First-principles data

reaction in which H2O2 oxidises the Ge–Ge bond of the germanium model fragment GeH2F-GeH3 in an aqueous medium, extra explicit H2O: 3, etchant: 1 M, path: alternative to the lowest found, mechanism: one-step oxidation | PBE0-D3(BJ)/SMD//B3LYP-D4 (remark: this method missed its lab check; ωB97M-V's barriers for Ge and SiGe are far above those from measured etch rates) | free energy of activation ΔG_act (25 °C, max. rise from reactants or any prior minimum) 123.9 kJ mol⁻¹
Si–N bond cleavage in the silicon nitride cluster model Si(NHSiH3)2(OH)-NHSiH3 by F⁻ with NH4⁺ in aqueous solution, 1 M pre-complexed etchant, +3 explicit H2O, associative route | PBE0-D3(BJ)/SMD//B3LYP-D4 (remark: this method missed its lab check; a lower path may exist; ωB97M-V's Si-N barriers are far below those from measured etch rates) | free energy of activation ΔG_act (25 °C, max. rise from reactants or any prior minimum) 85.5 kJ mol⁻¹ | log10 of the pseudo-first-order Eyring rate constant per bond in s⁻¹ at 25 °C and 1 mol/L preassociated etchant -2.2
aqueous cleavage of the Ge-H bond of GeH(GeH3)2-H (a cluster model of germanium) by HO2⁻ (keeping its O-O bond), extra explicit H2O: 3, etchant: 1 mol/L, pathway: direct, no adduct | ωB97M-V/C-PCM//B3LYP-D4 (remark: this method missed its lab check; ωB97M-V's barriers for Ge and SiGe are far above those from measured etch rates) | free energy of activation ΔG_act (25 °C, max. rise from reactants or any prior minimum) 124.7 kJ mol⁻¹ | log10 of the pseudo-first-order Eyring rate constant per bond in s⁻¹ at 25 °C and 1 mol/L etchant -9.1
the aqueous cleavage of the Si-Si bond of SiH2(OH)-SiH(SiH3)2 (a cluster model of silicon) by OH⁻, 3 further explicit waters, etchant at 1 mol/L, direct path with no adduct | PBE0-D3(BJ)/SMD//B3LYP-D4 (remark: this method missed its lab check) | free energy of activation ΔG_act (25 °C, max. rise from reactants or any prior minimum) 72.0 kJ mol⁻¹ | log10 of the pseudo-first-order Eyring rate constant per bond in s⁻¹ at 25 °C and 1 mol/L etchant 0.2
the aqueous cleavage of the B-O bond of B(OH)2-OSi(OH)3 (a cluster model of borosilicate glass) by H3PO4, 2 further explicit waters, etchant at 1 mol/L, an alternative to the lowest path found, associative path | LC-ωPBE-D3(BJ)/SMD//B3LYP-D4 (remark: this method missed its lab check) | free energy of activation ΔG_act (25 °C, max. rise from reactants or any prior minimum) 62.2 kJ mol⁻¹
aq. H2O2 oxidation of Ge(OH)3-SiH3 (Ge-Si bond, SiGe cluster model), stepwise oxidation mechanism, 3 additional explicit waters, etchant concentration 1 mol/L | ωB97M-V/C-PCM//B3LYP-D4 (remark: this method missed its lab check; ωB97M-V's barriers for Ge and SiGe are far above those from measured etch rates) | free energy of activation ΔG_act (25 °C, max. rise from reactants or any prior minimum) 103.7 kJ mol⁻¹ | log10 of the pseudo-first-order Eyring rate constant per bond in s⁻¹ at 25 °C and 1 mol/L etchant -5.4
aqueous reaction of H3PO4 with Si(NH2)3–NHSiH3 (a molecular model of silicon nitride) to cleave the Si–N linkage, with 3 extra explicit water molecules and 1 M etchant, via an associative route | PBE0-D3(BJ)/SMD//B3LYP-D4 (remark: this method missed its lab check; probably overstates the barrier, as another protonated group would leave first; ωB97M-V's Si-N barriers are far below those from measured etch rates) | free energy of activation ΔG_act (25 °C, max. rise from reactants or any prior minimum) 45.7 kJ mol⁻¹ | log10 of the pseudo-first-order Eyring rate constant per bond in s⁻¹ at 25 °C and 1 mol/L etchant 4.8
the aqueous cleavage of the Si-N bond of Si(NHSiH3)(OSiH3)(OH)-NHSiH3 (a cluster model of silicon oxynitride) by F⁻, 3 further explicit waters, etchant at 1 mol/L, associative path | ωB97M-V/SMD//B3LYP-D4 (remark: this method missed its lab check; ωB97M-V's Si-N barriers are far below those from measured etch rates) | free energy of activation ΔG_act (25 °C, max. rise from reactants or any prior minimum) 67.2 kJ mol⁻¹ | log10 of the pseudo-first-order Eyring rate constant per bond in s⁻¹ at 25 °C and 1 mol/L etchant 1.0 | per-bond log_10(k_TST/L mol⁻¹ s⁻¹) at 25 °C in the dilute limit 1.0
aqueous cleavage of the Si-N bond of Si(OSi(OH)3)(OH)2-NHSiH3 (a cluster model of nitride with silica on it) by HF2⁻, with 3 extra explicit water molecules and 1 M etchant, via an associative route | ωB97M-V/SMD//B3LYP-D4 (remark: this method missed its lab check; ωB97M-V's Si-N barriers are far below those from measured etch rates) | free energy of activation ΔG_act (25 °C, max. rise from reactants or any prior minimum) 39.5 kJ mol⁻¹ | log10 of the pseudo-first-order Eyring rate constant per bond in s⁻¹ at 25 °C and 1 mol/L etchant 5.9 | per-bond log_10(k_TST/L mol⁻¹ s⁻¹) at 25 °C in the dilute limit 5.9
aqueous cleavage of the Si-H bond of Si(SiH3)(PH2)(OH)-H (a cluster model of silicon with phosphorus) by F⁻, with 3 extra explicit water molecules and 1 M etchant, via an associative route | DLPNO-CCSD(T)/CBS//B3LYP-D4 plus ωB97M-V/SMD solvation (remark: this method missed its lab check; rough, as its top isn't a saddle) | free energy of activation ΔG_act (25 °C, max. rise from reactants or any prior minimum) 94.1 kJ mol⁻¹ | log10 of the pseudo-first-order Eyring rate constant per bond in s⁻¹ at 25 °C and 1 mol/L etchant -3.7
the aqueous cleavage of the Si-C bond of Si(OH)2F-CH2SiH3 (a cluster model of SiC or SiCO) by HF, 3 further explicit waters, etchant at 1 mol/L, a second alternative to the lowest path found, associative path | LC-ωPBE-D3(BJ)/SMD//B3LYP-D4 (remark: this method missed its lab check) | free energy of activation ΔG_act (25 °C, max. rise from reactants or any prior minimum) 156.3 kJ mol⁻¹
aqueous oxidation of the Si-Si bond of Si(SiH3)(PH2)(OH)-SiH3 (a cluster model of silicon with phosphorus) by H2O2, 3 additional explicit water molecules, 1 M etchant, stepwise oxidation, alternative to the lowest pathway found | PBE0-D3(BJ)/SMD//B3LYP-D4 (remark: this method missed its lab check) | free energy of activation ΔG_act (25 °C, max. rise from reactants or any prior minimum) 99.6 kJ mol⁻¹
aqueous cleavage of the Hf-O bond of Hf(OH)3-OTi(OH)3 (a cluster model of doped or mixed HfO2) by OH⁻, hydrolysis reaction, 3 additional explicit waters, etchant concentration 1 mol/L | LC-ωPBE-D3(BJ)/SMD//B3LYP-D4 (remark: this method missed its lab check; the metal has fewer neighbors than in many solids, so may react far more easily than its film; the metal may hold too few waters; ωB97M-V's barriers on metals are below measured ones; forms with a further bridge, which can be much lower, were left out) | free energy of activation ΔG_act (25 °C, max. rise from reactants or any prior minimum) 69.2 kJ mol⁻¹ | log10 of the pseudo-first-order Eyring rate constant per bond in s⁻¹ at 25 °C and 1 mol/L etchant 0.7
HF2⁻ attack on a Ge(GeH3)2(OH)-SiH3 cluster representing SiGe with Ge–Si bond rupture in aqueous medium, extra explicit H2O: 3, etchant: 1 mol/L, pathway: direct, no adduct | r2SCAN-D4/SMD//B3LYP-D4 (remark: this method missed its lab check; ωB97M-V's barriers for Ge and SiGe are far above those from measured etch rates) | free energy of activation ΔG_act (25 °C, max. rise from reactants or any prior minimum) 140.7 kJ mol⁻¹ | log10 of the pseudo-first-order Eyring rate constant per bond in s⁻¹ at 25 °C and 1 mol/L etchant -11.9
the aqueous cleavage of the W-O bond of WO2(OH)-OWO2OH (a cluster model of WO3) by NH2OH (by its O), 3 further explicit waters, etchant at 1 mol/L, a path on which the metal first binds the new group | ωB97M-V/C-PCM//B3LYP-D4 (remark: this method missed its lab check; rough, as its top isn't a saddle; B3LYP-D4 and ωB97M-V disagree, so the saddle may be misplaced; the metal has fewer neighbors than in many solids, so may react far more easily than its film; the metal may hold too few waters; ωB97M-V's barriers on metals are below measured ones; forms with a further bridge, which can be much lower, were left out) | free energy of activation ΔG_act (25 °C, max. rise from reactants or any prior minimum) 103.1 kJ mol⁻¹ | log10 of the pseudo-first-order Eyring rate constant per bond in s⁻¹ at 25 °C and 1 mol/L etchant -5.3
aqueous cleavage of the Si-O bond of Si(OH)2-O in the ring Si(OH)2O(Si(OH)2O)3 (a cluster model of SiO2) by acid hydrolysis with H3O⁺, with 3 extra explicit water molecules and 1 M etchant, via an associative route | LC-ωPBE-D3(BJ)/SMD//B3LYP-D4 (remark: this method missed its lab check; probably too high, as the hydronium must stay beside the bond) | free energy of activation ΔG_act (25 °C, max. rise from reactants or any prior minimum) 87.9 kJ mol⁻¹ | log10 of the pseudo-first-order Eyring rate constant per bond in s⁻¹ at 25 °C and 1 mol/L etchant -2.6